According to r2SCAN+SOC, the (010) surface of Ca2Pd2Bi (space group C2/c) (11.3 Å film) has a WF of 3.5 eV.
According to HLE16, a neutral H interstitial in Ba2TiSnO6 (space group Fm-3m) (40-atom cell) has a M_tot per cell of 0.960 μB and a maximum spin magnetic moment on a single atom of 0.774 μB.
At the r2SCAN+SOC level, an Ag-for-Mg substitution (AgMg) in Mg₂Sc₂Au₃Zn (space group P-4m2, no. 115) (1/8 substitution) (remark: doubtful: it includes the strain energy of another functional's geometry) shows a substitution energy of 0.8 eV.
At the vdW-DF2 level, a neutral Al vacancy (site 4 of 7) in Al7P4As3 (space group Cm) (42-atom cell) shows a calculated max. energy gap near E_F of 1.311 eV and a calculated E_LUMO − E_HOMO of 0.000 eV.
At the AM05 level, the (100) surface of Cs2VOF5 (space group I4mm) (12.4 Å film) shows a conduction band minimum below the vacuum level of 4.5 eV.
According to r2SCAN, the ScHf₄Zn₅ (110) surface (space group P4/mmm, no. 123) (6.9 Å thick) has a density of states within about 0.2 eV of the Fermi energy of 0.920 states/eV per atom.
According to HSE12, a C-for-H substitution (CH) in a sheet of LuHCl (1/8 substitution) (remark: doubtful: the run may have ended in a false, metastable or unconverged electronic or spin state) has an ionization potential of 4.1 eV.
According to PBEsol, the (100) surface of Pb7S5Se2 (space group P-1) (8.2 Å film) has an E_surf of 0.4 J/m².
According to PET-MAD-S 1.6 (machine-learned potential), Au₄Cu₄Ge (space group I4/mmm, no. 139) has a bulk modulus K of 125 GPa.
According to r2SCAN, an Al-for-Ga substitution (Al_{Ga}) in VNiGa (space group P-6m2, no. 187) (1/12 substitution) (remark: doubtful: the cells may be in different spin or electronic states, so their differences needn't come from the stated change) has a substitution energy of -1.0 eV.
At the HISS+SOC level, the Cs₂BaCd₂Se₄ (010) surface (space group C2/m, no. 12) (8.9 Å thick) shows an ionization potential of 4.7 eV.
According to MACE-MPA-0 (machine-learned potential), a neutral interstitial O atom (Oᵢ) in CsCl-type ZnZr (Zr-rich limit, 32-atom supercell) has a formation energy E_f of -3.5 eV.